Computed values

1. amorphous InGaZnO4 (cooled at 270 K/ps), Ga atom (bonded to 4 O; 3.80 Å from the defect) at interstitial H (charge -1; as a hydroxyl; nearest metals Zn at 2.6 Å, In at 2.6 Å, In at 2.7 Å, Ga at 3.0 Å and In at 3.4 Å): HSE06 on r2SCAN geometries (remark: such values missed their lab check; a learned potential made the glass; metals trap two of the electrons, and in HSE06 such forms are almost never as stable as charge +1) ⁷¹Ga C_Q -16.1 MHz